C₃CaCo₃La₃ in Amm2 by r²SCAN -> formation enthalpy -0.1 eV/atom
Fe₂ScSi₃Ti₂ in Cmcm by GGA-PBE -> mass per unit volume 4.84 g/cm^3, formation energy ΔEcp relative to the most competing phases 74 meV/atom, cohesive energy Ec 5.46 eV/atom, electronic density of states at the Fermi level N(EF) 0.90 per eV per atom
pyrochlore NbO₃Tl by r²SCAN -> mass per unit volume 7.55 g/cm^3, formation energy ΔEcp relative to the most competing phases 6 meV/atom, cohesive energy Ec 5.73 eV/atom
F₄SbTl in Cmc2₁ by r2SCAN+rVV10 -> net magnetization 0.0 μB per atom